Simulation summary

3C-BAs voltage-blocking layer 20 µm thick with a dopant concentration of 2·10¹⁵ cm⁻³ by VASP (PBE) => breakdown voltage (BV) 391 V, peak electric field at breakdown 0.531 MV/cm, field at which the electron impact ionization coefficient reaches 10⁴ cm⁻¹ 0.742 MV/cm, drift velocity of electrons at breakdown 1.25 10⁷ cm/s
20 µm thick 2H-BP layer with a doping concentration of 3 × 10¹⁵ cm⁻³ by Quantum ESPRESSO (PBE) => breakdown voltage (BV) 633 V, peak electric field at breakdown 0.872 MV/cm, field at which the electron impact ionization coefficient reaches 10⁴ cm⁻¹ 1.13 MV/cm, drift velocity of electrons at breakdown 1.04 10⁷ cm/s
8 µm of 2H-SiC, doped to 2e15 cm⁻³ by Quantum ESPRESSO (PBE) => breakdown voltage (BV) 1050 V, drift velocity of electrons at breakdown 1.26 10⁷ cm/s, impact ionisation threshold for holes 3.59 eV
0.92 µm, 1×10¹⁵ cm⁻³ doped Ga2AsP layer by VASP (mBJ) => breakdown voltage (BV) 43.7 V, drift velocity of electrons at breakdown 0.570 10⁷ cm/s, E(α_p = 10⁴ cm⁻¹) 0.468 MV/cm